Calculated properties

Compound, Symmetry, System, Method, Remark, Ionization potential [eV]
ordered Si0.5Sn0.5, "P6_3mc, No. 186", "(11-20) facet, 6.3 Å film, hydrogen-capped", r²SCAN+rVV10, -, 5.21
S7Se3Sn3Zr2, "Cm, No. 8", "isolated sheet, 2 layers", TM, -, 6.27
Ag2MgSe4Ti, "I-4, No. 82", "(1 0 0) facet, 14.8 Å film", optB86b-vdW, -, 6.09
GeBiSbTe4, Pm, "sheet, 1 layer", MS1, doubtful, 5.19
Mg3Zn3S5Se, Cm, "(010) surface, 11.8 Å film", DFT (PBEsol), -, 6.09
Br6Rb2Re, "Fm-3m, No. 225", "(1 1 0) facet, 11.1 Å film", hybrid DFT (HSE06), not the ground state, 6.75
Ac2S2Te, P-3m1, "(11-20) surface, 7.3 Å film", DFT (PBEsol), -, 4.03
ordered Hg0.5Zn0.5Se0.5Te0.5, "P3m1, No. 156", "(11-20) facet, 10.7 Å film", HISS, -, 5.80
Al2AsGaSb2, "Cm, No. 8", "(0 1 0) facet, 6.4 Å film", hybrid DFT (HSE06), -, 5.33
CaCl6Mn, "C2, No. 5", "isolated sheet, 2 layers", DFT (r2SCAN), -, 8.14
AgBi3O4Br2, Amm2, "(110) surface, 7.8 Å film", vdW-DF2, -, 5.31
Bi3S4Sb3Te5, "P1, No. 1", "isolated sheet, 2 layers", HSE06+D3, doubtful, 4.90